Computed values

Task: estimate the r2SCAN on HSE06 geometries result for magnesium replacing silicon (MgSi) in 3C-carborundum [F-43m, #216] (3C polytype, charge -1, spin 1/2, about C3v symmetry, nucleus: Si with 4 C at 1.88 to 1.89 Å, 4.59 Å from the atom with the most spin, mean of 3 alike) (remark: the isotropic part lacks core polarization).
Answer: isotropic ²⁹Si hyperfine coupling a -2.45 MHz and axial ²⁹Si hyperfine coupling b (A∥ = a + 2b) -1.30 MHz

Q: What does HSE06 hybrid DFT give for a defect pair of selenium at a substitutional site and selenium at a substitutional site (SeSi–SeSi) in diamond cubic elemental silicon (charge +1, spin 1/2, about D3d symmetry, nucleus: Si with 4 Si at 2.35 to 2.37 Å, 2.35 Å from the atom with the most spin, mean of 12 alike) (remark: probably depends on the cell's size; sensitive to the k-mesh; the isotropic part lacks core polarization)?
A: The isotropic ²⁹Si hyperfine coupling a is 3.50 MHz and the axial ²⁹Si hyperfine coupling b (A∥ = a + 2b) is -0.31 MHz.